(0001) Pb2Zr3C2 surface (R-3m) | DFT-r2SCAN | surface energy γ 0.25 J/m²
(112) Zr3O3N2 surface (P-1) | DFT-r2SCAN | surface energy γ 1.14 J/m²
Al4Ba5Ge2O7 (P-31c) | DFT-r2SCAN | volumetric mass density 4.48 g/cc | ΔE vs. competing phases 59 meV per atom | atomisation energy per atom 5.31 eV per atom
CoFe4Sb2Te2 (Cm) | DFT-r2SCAN | maximum local magnetic moment 2.97 Bohr magnetons | net magnetization 0.86 T | magnitude of the spin polarisation P at the Fermi energy 74 % | energy advantage of parallel spin alignment over the best alternative arrangement 16 meV per magnetic atom
(103) CuAl2-type Fe2B surface | DFT-r2SCAN | work function Φ 4.41 eV; vs expt.: Fe2B (I4/mcm): work function = 3.3 eV
AcTlTe2 (R-3m), start: r²SCAN | G0W0 from r2SCAN | lowest direct Eg^QP (G0W0 from r2SCAN) 2.70 eV | lowest direct bandgap relative to the fundamental bandgap (one-shot GW from r2SCAN) 0.59 eV
Lu7As3Se6 (P-31m) | DFT-r2SCAN | formation energy from the elements -1.94 eV per atom
Nb2SnPbS4 (P3m1), element: Sn | r2SCAN+rVV10 | maximum isomer shift difference Δδ between ¹¹⁹Sn sites 0.12 mm/s | ¹¹⁹Sn QS 1.12 mm/s